hexagonal ZrCuSn (space group #187) by DFT-PBEsol => polycrystalline shear wave velocity 2.849 km/s, Debye temperature from elastic wave velocities 357.7 K
triclinic ZnCdAl2Cl8 (space group #1) by r²SCAN+D3(BJ) => average bond length from Zn to its 4 closest atoms 2.468 Å
cubic Fe3Zn (space group #221) by DFT-HSE06 => calculated E_gap 0.00 eV
tetragonal Ta4Au (space group #87), -1% equibiaxial strain in (110) by DFT-r2SCAN => c-axis lattice parameter 3.456 Å, volumetric mass density 17.27 g/cc, average nearest-neighbor distance 2.815 Å, distance from gold to the closest atom in its first coordination shell 2.877 Å, longest Au–neighbour distance in the first coordination sphere 3.456 Å, perpendicular strain ε⊥ along the (110) normal 1.206 %
Rh3Al5 (space group P4mm) by DFT-PBEsol => V/N 14.6 Å^3/atom
alpha-germanium nitride, +1.2% equibiaxial strain in (11-20) by DFT (LDA) (remark: doubtful: the cell isn't fully relaxed) => energy difference ΔE with respect to the unstrained lattice 3.879 meV atom⁻¹, average in-plane normal stress (+ tensile, − compressive) 4.252 GPa
Hf2Mo (space group P-3m1) by DFT-PBEsol => V/N 18.9 Å^3/atom
tetragonal Co2NbSi2 (space group #139), +1.6% equibiaxial strain in (100) by DFT-PBEsol => calculated E_gap 0.00 eV
LiAgAl2Se4 (space group I-42m) by PET-OMAD-S (machine-learned potential) => lowest optical-branch frequency at the BZ center (negative for an imaginary mode) 57.52 cm⁻¹
monoclinic Cd2Sn3O8 (space group #12) by r²SCAN+D3(BJ) (remark: doubtful) => hole eff. mass (directional harmonic avg.) 2.841 m₀
tetragonal AgInSiSe4 (space group #82) by mBEEF => V/N 27.1 Å^3/atom
orthorhombic Ta5Ru (space group #65), uniaxial [100] strain of +4.5% by HISS => calculated E_gap 0.00 eV